With DFT (r2SCAN), we obtain for Ca2MnAl3 (C2) a net magnetic moment of 0.00 μB/atom.
Calculations on Y2GeTe4 (P1, #1) with r2SCAN+rVV10 yield a net magnetic moment of 0.00 μB/atom.
With DFT (r2SCAN), we obtain for MgNb2N4 (I-42d, #122) a net magnetic moment of 0.00 μB/atom.
With r2SCAN+rVV10, we obtain for GaSnO2 (Pna21, #33) a net magnetic moment of 0.00 μB/atom.
With HSE06+D3, we obtain for MnSb2Se5 (P21/m, #11) (remark: the magnetic order is undecided) a net magnetic moment of 0.00 μB/atom.
Calculations on AlSi (Pmma, #51) with DFT (r2SCAN) yield a net magnetic moment of 0.00 μB/atom.
Calculations on G-type La2Si2O7 with hybrid DFT (HSE06) yield a net magnetic moment of 0.00 μB/atom.
Calculations on ZnGa4As4S (R3m, #160) with hybrid DFT (HSE06) yield a net magnetic moment of 0.00 μB/atom.
With DFT (r2SCAN), we obtain for WRuIr2Pt (C2/m, #12) a net magnetic moment of 0.00 μB/atom.
Calculations on TiSiOF6 (Cc, #9) with r2SCAN+rVV10 yield a net magnetic moment of 0.00 μB/atom.
With r2SCAN+rVV10, we obtain for Ti3CTe (I4/mcm) a net magnetic moment of 0.00 μB/atom.
Calculations on Mn3FeGe3 (Pmma, #51) with DFT (r2SCAN) yield a net magnetic moment of 1.66 μB/atom.
Calculations on norbergite (Mg3SiO4F2) with DFT (r2SCAN) yield a net magnetic moment of 0.00 μB/atom.
With r2SCAN+rVV10, we obtain for SnBi (P-3m1, #164) a net magnetic moment of 0.00 μB/atom.
With hybrid DFT (HSE06), we obtain for BiRuO4 (C2/c, #15) a net magnetic moment of 0.00 μB/atom.
With r2SCAN+rVV10, we obtain for Hf2Se5 (P21/m) a net magnetic moment of 0.00 μB/atom.